Within DFT-HSE06, nitrogen substituting for oxygen in amorphous InGaZnO4 generated with a cooling rate of 270 K/ps (O site originally coordinated by Ga (1.89 Å) and three Zn (2.04, 2.04 and 2.10 Å)) (remark: a learned potential made the glass; not checked against measurements, and a related check on crystals missed; the RPA puts such levels lower in energy; one site in one model; may include the glass's own relaxation) is found to have a (+/−) transition level below the conduction band of 0.67 eV. A Re dopant on a Si site (Re_Si) in alpha-quartz SiO2 (M_tot = 2 μ_B at q = +1, M_tot = 1 μ_B at q = 0) was studied in DFT-HSE06, where its (+/0) donor level above the valence band equals 3.85 eV and its (+/0) donor level below the conduction band equals 3.97 eV.